Simulation summary

| formula | symmetry | system | functional | CBM depth below vacuum [eV] |
|---|---|---|---|---|
| PtPdTe2Se2 | P21/c | (010) surface, 6.5 Å film | r²SCAN | 5.14 |